{"formula": "Co2NiRuAl4", "sg": "No. 25", "xc": "MACE-MPA-0 (machine-learned potential)", "lowest zone-center optical phonon frequency (negative if imaginary) [cm^-1]": 121.0}
{"formula": "Ti6In2O", "sg": "No. 225", "xc": "MACE-MPA-0 (machine-learned potential)", "lowest zone-center optical phonon frequency (negative if imaginary) [cm^-1]": 102.9}
{"formula": "distrontium diborate", "sg": "No. 71", "xc": "MACE-MPA-0 (machine-learned potential)", "lowest zone-center optical phonon frequency (negative if imaginary) [cm^-1]": -103.1}
{"formula": "MnAl2HfO6", "sg": "No. 146", "xc": "MACE-MPA-0 (machine-learned potential)", "remark": "not the ground state", "lowest zone-center optical phonon frequency (negative if imaginary) [cm^-1]": 157.2}
{"formula": "Ti6PtIn", "sg": "Pm-3", "xc": "MACE-MPA-0 (machine-learned potential)", "lowest zone-center optical phonon frequency (negative if imaginary) [cm^-1]": 92.37}
{"formula": "zinc metasilicate", "sg": "No. 155", "lab value": "ZnSiO3 (amorphous): refractive index 1.65 (at 589 nm)", "xc": "PBEsol", "lowest zone-center optical phonon frequency (negative if imaginary) [cm^-1]": 87.37, "mean high-frequency relative permittivity": 3.901, "n_avg (long-wavelength limit, mean over directions)": 1.975, "extraordinary minus ordinary refractive index": -0.052}
{"formula": "Lu6Al2O", "sg": "No. 225", "xc": "MACE-MPA-0 (machine-learned potential)", "lowest zone-center optical phonon frequency (negative if imaginary) [cm^-1]": 27.20}
{"formula": "Y2SiWO8", "sg": "I-4", "xc": "MACE-MPA-0 (machine-learned potential)", "lowest zone-center optical phonon frequency (negative if imaginary) [cm^-1]": -31.92}
{"formula": "Hg2Zn2S3Se", "sg": "No. 160", "xc": "PET-MAD-S 1.6+D3(BJ) (machine-learned potential)", "lowest zone-center optical phonon frequency (negative if imaginary) [cm^-1]": 20.94}
{"formula": "Fe4RhPd3", "sg": "No. 123", "xc": "PET-OMat-S (machine-learned potential)", "lowest zone-center optical phonon frequency (negative if imaginary) [cm^-1]": 64.99}
{"formula": "LiBa2AgP2", "sg": "No. 187", "xc": "SOGGA11", "lowest zone-center optical phonon frequency (negative if imaginary) [cm^-1]": -370.1}
{"formula": "YPdAl5", "sg": "No. 123", "xc": "PBEsol", "lowest zone-center optical phonon frequency (negative if imaginary) [cm^-1]": 135.7}